crystal & symmetry & observed & theory & result \\
\hline
Rb$_{2}$F$_{13}$ & No. 2 & - & HSE06 hybrid DFT & theoretical smallest valence-to-conduction band separation at the same k-point 3.96 eV \\
orthorhombic iodine & - & density 4.93 g/cm³ (rhombic), bulk modulus 7.7 GPa (298 K) & r²SCAN+rVV10 & rigidity modulus 9.3 GPa; elastic modulus 22.9 GPa; Poisson's ratio (μ) 0.23; density 5.18 g/cc; bulk modulus (K) 12.7 GPa; Ranganathan–Ostoja-Starzewski anisotropy index 4.6 \\
YB2C & P42/mbc & - & r2SCAN meta-GGA & average interband ε₂ between 800 and 2500 nm 26 \\
PbCuTe$_{2}$O$_{7}$ & No. 57 & - & r²SCAN+U & magnitude of the spin contribution to the copper magnetic moment in the presence of SOC 0.71 μB \\